Calculations on PdNi6 (Immm) (+1.6% biaxial strain in the (010) plane, other dimensions held) with DFT-PBEsol yield an electronic DOS in a window of about ±0.2 eV centered on the Fermi energy of 1.696 states/eV per atom, a spin polarisation in the vicinity of the Fermi level of -80.48 %, a largest local spin magnetic moment μ_spin of 0.681 μB, a strain energy of 7.652 meV/atom and an avg. in-plane stress (+ = tension) of 6.904 GPa.
With GFN1-xTB (tight binding), we obtain for rhombohedral tungsten disulphide (remark: doubtful: it relaxed to a cell whose proportions differ from the given one's by over 8%) an elastic stiffness coefficient c33 of 75.85 GPa, an elastic stiffness coefficient c44 of 14.44 GPa and a Poisson's ratio (Voigt–Reuss–Hill average) of 0.243.